First-principles data

| crystal | space group | system | method | remark | equilibrium Ea for Ta-vacancy-assisted diffusion from the ground-state site, Ta-rich [eV] | equilibrium Ea for Ta-vacancy-assisted diffusion from the ground-state site, C-rich [eV] |
|---|---|---|---|---|---|---|
| cubic tantalum monocarbide (TaC) | Fm-3m, no. 225 | solute Ca atoms, element-rich limits at μi = μi(pure element) or where a vacancy formation energy reaches zero, other compounds neglected | r²SCAN | this method missed its lab check; this route is in doubt | 8.16 | 7.53 |